- ZrHfO₄ in P-1, Pb incorporated on the Zr sublattice, an ordered alloy: DD-RSH-CAM (remark: this charge state isn't settled) distance between Pb and its nearest neighbor O in the +2 charge state 2.07 Å, displacement of Pb from the lattice site in charge state +2 0.23 Å, distance between Pb and its nearest neighbor O in the 0 charge state 2.09 Å, displacement of Pb from the lattice site in charge state 0 0.04 Å, distance between Pb and its nearest neighbor O in the -2 charge state 2.24 Å, displacement of Pb from the lattice site in charge state -2 0.12 Å